Q: What does PBE0@PBE give for smithsonite (zinc(II) carbonate) [R-3c, no. 167]?
A: The calculated minimum direct band gap is 7.688 eV.